Calculated properties

We ran r2SCAN+rVV10 on iPrOH adsorbed on bare W(110) (coverage 0.88 per nm², intact) and found that its shortest bond from adsorbate O to surface W is 2.17 Å, its largest change in C-O bond length on adsorption is 0.038 Å and its largest change in C-C bond length on adsorption is -0.010 Å.